Calculations on HfZrTiTeSe<sub>5</sub> in P1 (on the lattice of HfZrTiTeS5) with r2SCAN+D3(BJ) yield a lowest zone-centre optic mode frequency (negative when imaginary) of 69.19 cm^-1.
Calculations on alpha-lead monoxide in P4/nmm (+1.5% biaxial strain in the (110) plane) with optB88-vdW yield a lowest zone-centre optic mode frequency (negative when imaginary) of 79.18 cm^-1.
Calculations on C15 TaV2 in Fd-3m (-3% uniaxial strain along [110], other dimensions held) with DFT-r2SCAN yield a lowest zone-centre optic mode frequency (negative when imaginary) of 163.6 cm^-1.
Calculations on TaRh in P2<sub>1</sub>/m with SG4 yield a lowest zone-centre optic mode frequency (negative when imaginary) of 78.58 cm^-1.
With DFT-PBEsol, we obtain for SrAuCuSi<sub>2</sub> in I-4m2 (-1.6% uniaxial strain along [001]) a lowest zone-centre optic mode frequency (negative when imaginary) of 68.19 cm^-1.
With DFT-PBEsol, we obtain for fluorite CdF2 in Fm-3m (-0.75% uniaxial strain along [111]) a lowest zone-centre optic mode frequency (negative when imaginary) of 215.4 cm^-1.
With DFT-r2SCAN, we obtain for Ta5W in P-3m1 (at 8 GPa) a lowest zone-centre optic mode frequency (negative when imaginary) of 107.9 cm^-1.
Calculations on TiS in P63/mmc (-3.6% uniaxial strain along [1-100], other dimensions held) with DFT-HSE06 yield a lowest zone-centre optic mode frequency (negative when imaginary) of 265.5 cm^-1.